Calculated properties

compound  space group  theory  energy of formation [eV per atom]  measured
tetragonal CoSe  #129  r²SCAN+rVV10  -0.2  CoSe (P63/mmc): formation enthalpy -14.6 kcal/mol (298 K)
RbLiO  Pnma  rev-vdW-DF2  -1.5  -
pyrochlore Y2Pt2O7  -  hybrid DFT (HSE06)  -2.1  -
PdAsSe  P213  DFT (PBEsol)  -0.4  -
LaNi4Au8  I4/mmm  DFT (r2SCAN)  -0.2  -
MgCoZn  #74  DFT (r2SCAN)  -0.1  -
Cs3Ag3P2  #166  r²SCAN+rVV10  -0.4  -
Tb3OsCl3  P21/m  r²SCAN+rVV10  -1.7  -
ZrTaO4  #14  hybrid DFT (HSE06)  -3.1  -
MnFe2O4  #74  r²SCAN+U  -1.8  MnFe2O4 (spinel, Fd-3m): formation enthalpy -292.8 kcal/mol (298 K, galvanic cell EMF)
RbW2O6  #160  DFT (r2SCAN)  -2.3  -
Zn4BeS5  #82  DFT (r2SCAN)  -1.0  -
BaMn2O3  #71  DFT (r2SCAN)  -2.3  -
Mg3WO6  P21/c  DFT (r2SCAN)  -2.7  -
CdInPS  R3m  DFT (r2SCAN)  -0.6  -
Sc3SiN2  #194  DFT (r2SCAN)  -1.6  -